Simulation summary

The recoil ejection of H from the surface of HF-modified H-Si(111) (originally one H on each top Si, 5.2 HF/nm² added) (single recoil event of 4.168 eV, H knocked outward at 0° to the surface normal, starting 1.44 Å below the highest atom, 1 H-Si bond to the substrate, 1.15 nm² supercell at 0 K) was studied in r2SCAN molecular dynamics, where its kinetic energy of H along the surface normal at t = 1.95 fs equals 3.59 eV, its kinetic energy of H along the surface normal at t = 4.16 fs equals 2.28 eV, its kinetic energy of H along the surface normal at t = 6.98 fs equals 0.99 eV, its kinetic energy of H along the surface normal at t = 11.44 fs equals 0.35 eV, its kinetic energy of H along the surface normal at t = 20.12 fs equals 0.07 eV and its kinetic energy of H along the surface normal at t = 43.15 fs equals 0.02 eV.
The recoil ejection of H from the surface of initially bare α-quartz SiO2(0001), closed by siloxane bridges, then modified (added HCl: 3.5 per nm²) (kick along the outward normal to the H atom, which has 1 H-O bond to the surface and is outermost, 1.44 nm² cell at 0 K, one trajectory after a recoil of 5.906 eV) was studied in r2SCAN molecular dynamics, where its kinetic energy of H along the surface normal at t = 1.73 fs equals 3.54 eV, its kinetic energy of H along the surface normal at t = 4.29 fs equals 1.07 eV, its kinetic energy of H along the surface normal at t = 9.49 fs equals 0.32 eV, its kinetic energy of H along the surface normal at t = 16.7 fs equals 0.25 eV and its kinetic energy of H along the surface normal at t = 23.25 fs equals 0.25 eV.
Within r2SCAN molecular dynamics, the recoil ejection of H from the surface of amorphous Si2N2O with 1.7 NH2, 3.4 OH and 3.4 NH per nm² (kick along the outward normal to the H atom, which has 1 H-N bond to the surface and is outermost, 1.18 nm² cell at 0 K, one trajectory after a recoil of 5.65 eV) (remark: a learned potential made the glass) is found to have a kinetic energy of H along the surface normal at t = 1.74 fs of 3.76 eV, a kinetic energy of H along the surface normal at t = 4.13 fs of 1.24 eV, a kinetic energy of H along the surface normal at t = 8.95 fs of 0.27 eV, a kinetic energy of H along the surface normal at t = 16.71 fs of 0.22 eV, a kinetic energy of H along the surface normal at t = 24.72 fs of 0.23 eV and a kinetic energy of H along the surface normal at t = 31.74 fs of 0.22 eV.
Within r2SCAN molecular dynamics, the recoil ejection of H from the surface of Ge(100)-(2×1), with one SH and one H on each dimer, and every SH on the same side of the row (kick along the outward normal to the H atom, which has 1 H-Ge bond to the surface and lies 0.89 Å below the highest atom, 1.28 nm² cell at 0 K, one trajectory after a recoil of 3.314 eV) is found to have a kinetic energy of H along the surface normal at t = 2.26 fs of 2.28 eV, a kinetic energy of H along the surface normal at t = 5.28 fs of 0.99 eV, a kinetic energy of H along the surface normal at t = 9.8 fs of 0.45 eV and a kinetic energy of H along the surface normal at t = 16.14 fs of 0.23 eV.